an isolated pair of neutral Ta and Pt atoms, lowest electronic state found, spin-unrestricted; scalar-relativistic LDA (remark: unlike r2SCAN's); N_α − N_β at R = 1.4 Å 1
Cu + Bi system (two neutral atoms in free space), spin-polarized (unrestricted), lowest state found; scalar-relativistic PBE0 (remark: unlike r2SCAN's); N_α − N_β at R = 0.35 Å 4
Rb + Tl system (two neutral atoms in free space), spin-polarized (unrestricted), lowest state found; scalar-relativistic CCSD(T) (remark: unlike r2SCAN's); N_α − N_β at R = 0.6 Å 2
an isolated pair of neutral Co and Br atoms, lowest electronic state found, spin-unrestricted; scalar-relativistic PBE0 (remark: unlike r2SCAN's); N_α − N_β at R = 0.5 Å 2; N_α − N_β at R = 1 Å 0.00
an isolated pair of neutral Zn and Xe atoms, lowest electronic state found, spin-unrestricted; scalar-relativistic MP2 (remark: unlike r2SCAN's); N_α − N_β at R = 0.6 Å 2; N_α − N_β at R = 0.7 Å 0.00
an isolated pair of neutral Os and Pb atoms, lowest electronic state found, spin-unrestricted; scalar-relativistic MP2 (remark: unlike r2SCAN's); N_α − N_β at R = 0.45 Å 0.00; N_α − N_β at R = 1.6 Å 0.00; N_α − N_β at R = 2 Å 0.00; N_α − N_β at R = 2.2 Å 0.00
Si + Pd system (two neutral atoms in free space), spin-polarized (unrestricted), lowest state found; scalar-relativistic r²SCAN; N_α − N_β at R = 1.1 Å 2; N_α − N_β at R = 1.2 Å 2; N_α − N_β at R = 1.3 Å 2; N_α − N_β at R = 1.4 Å 0.00; N_α − N_β at R = 1.5 Å 0.00; N_α − N_β at R = 1.6 Å 0.00
B + Nb system (two neutral atoms in free space), spin-polarized (unrestricted), lowest state found; scalar-relativistic r²SCAN (remark: spin-contaminated, so the true ground state's may differ); N_α − N_β at R = 0.7 Å 0.00; N_α − N_β at R = 0.8 Å 0.00; N_α − N_β at R = 0.9 Å 0.00